Simulation summary

Crystal & Case & Functional & Remark & Quadrupole coupling C_Q of ¹⁷O [MHz] \\
\hline
InGaZnO₄ in a low-density amorphous state at 5.53 g/cm³ & O atom (bonded to 1 In and 2 Ga; 2.78 Å from the defect) at an O vacancy (charge 0; the missing O was bonded to 1 In, 2 Ga and 1 Zn; nearest metals Ga at 1.7 Å, Zn at 1.8 Å, In at 2.4 Å, Ga at 2.5 Å and Ga at 3.4 Å) & HSE06 on r2SCAN geometries & such values missed their lab check; a learned potential made the glass & 6.07 \\